Computed values

r2SCAN+rVV10 gives the (130) surface of BeZn4HgTe6 [Cm, monoclinic] an E_surf of 0.37 J m⁻². r2SCAN predicts that the (112) surface of Sr6Ga2O8NH2F [C2, monoclinic] (remark: may be polar) has an E_surf of 0.87 J m⁻². r2SCANh predicts that Ca3SbBO3 [P63/mmc, hexagonal] has a cell volume per atom of 18.1 Å³ per atom. r2SCAN+rVV10 predicts that the (100) surface of Na2KSbSe3 [P213, cubic] has an ionisation energy of 4.89 eV. r2SCAN predicts that NbSc4Sr2Ba3O13 [P4/mmm, tetragonal] has a ΔEf of -3.37 eV/atom. r2SCAN predicts that the (201) surface of L10 NiCo [P4/mmm, tetragonal] has an E_surf of 2.52 J m⁻². r2SCAN, at 0 K, by one route predicts that SrCa3Hf4O12 [Pmc21] has a spontaneous electric polarisation (Ps) of 1.8 μC/cm2. r2SCAN+rVV10 predicts that CsLa2Y2Te5 [R-3m] has a bulk modulus B0 of 44 GPa. r2SCAN+rVV10 predicts that MnZn2CaN16H32Cl8 [P2/m, monoclinic] has a theoretical density of 2.19 g/cc and a ΔE vs. competing phases of 155 meV atom⁻¹. HSE06 predicts that Ca3SiO5 [R3m] has a calculated band gap of 5.06 eV. r2SCAN gives NiFe3Zr2 [P63/mmc, hexagonal] a shear modulus of 69 GPa and a modulus of elasticity of 178 GPa. HSE06 with spin-orbit coupling gives Sr3Bi2Se6 [R-3m] a calculated band gap of 0.60 eV. r2SCAN+rVV10 predicts that ordered Ga1.5Al0.5Se3 [C2/m, monoclinic] has a cell volume per atom of 24.5 Å³ per atom. r2SCAN predicts that Nb2O5 [Pba2] has a ΔEf of -2.86 eV/atom. Measurements on Nb2O5 (phase not stated) find a formation enthalpy of -455.2 kcal/mol (298 K, combustion calorimetry). r2SCAN gives the (310) surface of Ru5WSc2B2 [P4/mbm, tetragonal] an E_surf of 2.72 J m⁻². r2SCAN+rVV10 predicts that ordered GeTe0.5Se1.5 [C2, monoclinic] has a bulk modulus B0 of 21 GPa. r2SCAN gives HfSiAs [I4/mmm, tetragonal] a total magnetic moment per atom of 0.00 μB/atom. r2SCAN+rVV10 gives the (100) surface of Ba4Sb2Te [I-42d, tetragonal] an E_surf of 0.61 J m⁻². r2SCAN predicts that the (001) surface of CaPt2Al2 [I4/mmm] has an E_surf of 1.28 J m⁻². band alignment in G0W0 (on r2SCAN's bands) gives the (0001) surface of Sr3O4H2 [R-3m, rhombohedral] a G0W0 ionization potential of the most stable surface of 5.86 eV and a G0W0 electron affinity of -0.29 eV. HSE06 predicts that Rb2NaAsCl6 [Fm-3m] has a calculated band gap of 3.95 eV. r2SCAN predicts that the (001) surface of TiGeBi [P4/nmm] (slab: large) has an adsorption energy E_ads of F at the r2SCAN level of -0.42 eV. HSE06 gives HfAgYSe4 [P4122, tetragonal] a ΔEf of -1.48 eV/atom. HSE06 gives ordered Ba0.875Sr0.125TiO3 [I4mm, tetragonal] a calculated band gap of 3.32 eV. r2SCAN gives SrCu9In2 [P4/mbm] a total magnetic moment per atom of 0.00 μB/atom. r2SCAN predicts that Pb3Zr4C3 [R-3m, rhombohedral] has a ΔEf of -0.71 eV/atom. r2SCAN predicts that Nb2CuLi15O15 [C2/m, monoclinic] has a total magnetic moment per atom of 0.00 μB/atom. r2SCAN gives Nb2SnO7 [C2/c, monoclinic] a theoretical density of 5.72 g/cc, a ΔE vs. competing phases of 4 meV atom⁻¹ and an E_coh per atom of 6.18 eV/atom. HSE06 predicts that Cs2CuAlCl5F [P-1] has a calculated band gap of 4.83 eV. PBEsol gives CoSi4 [P4/mmm, tetragonal] a shear modulus of 89 GPa and a modulus of elasticity of 224 GPa. r2SCAN+rVV10 gives Al2HgS4 [I-42m, tetragonal] a shear modulus of 22 GPa and a modulus of elasticity of 56 GPa. OFR2 gives anti-bixbyite Zn3N2 a cell volume per atom of 11.4 Å³ per atom.